Simulation summary

## Ba(SCN)2 (space group C2/c)
r²SCAN shifted to the HSE06 gap results
direct absorption onset at α = 1 μm⁻¹: 5.19 eV
calculated E_onset − Eg: 0.07 eV
direct absorption onset at α = 10 μm⁻¹: 5.41 eV
direct-transition absorption coefficient α(589 nm): 0.00 per μm
ideal solar cell efficiency for a 0.5 μm thick absorber with direct absorption only: 0.0 %

## La2In2Sn (space group Cmcm)
r2SCAN results
Bader volume averaged over La sites: 27.0 Å^3
Bader volume averaged over In sites: 31.0 Å^3
Bader volume averaged over Sn sites: 38.7 Å^3

## Mn₂LaB₂ (space group I4/mmm)
r2SCAN results
bulk elastic modulus: 116 GPa

## Cs3RbK4Br8 (space group R-3m)
r²SCAN+rVV10 shifted to the HSE06 gap results
n∞: 1.62
optical dielectric constant: 2.62
refractive index at a wavelength of 589 nm: 1.64
birefringence Δn at long wavelengths: 0.004
birefringence Δn at 589 nm: 0.004
constringence: 38

## TiPt5 (space group Cmmm)
r2SCAN results
N(EF) with SOC: 0.74 per eV per atom
spin-orbit-corrected cohesive energy E_coh: 5.71 eV per atom

## CrNa₅Br₈ (space group Cmmm)
r²SCAN+U+rVV10 results
Bader volume averaged over Na sites: 9.4 Å^3
Bader volume averaged over Cr sites: 10.3 Å^3
Bader volume averaged over Br sites: 40.5 Å^3

## NaRb₅O₂Se (space group P4/mmm)
r²SCAN+rVV10 results
cell volume per atom: 33.1 Å³ per atom

## V6Mo5Sn (space group Immm)
r2SCAN results
Bader volume averaged over V sites: 11.0 Å^3
Bader volume averaged over Mo sites: 18.1 Å^3
Bader volume averaged over Sn sites: 20.2 Å^3